SOGGA gives BiInPd2Sn [No. 12] a DOS within ~0.4 eV of EF of 0.408 states/eV per atom.
PBEsol predicts that Mg substituting for Co in Heusler NbCo2Al [Fm-3m] (12.5% Mg) has a DOS within ~0.4 eV of EF of 0.566 states/eV per atom, a spin polarisation near the Fermi level of -11.50 %, a total spin magnetic moment of the cell of 6.213 Bohr magnetons and a largest atomic spin magnetic moment of 1.087 Bohr magnetons.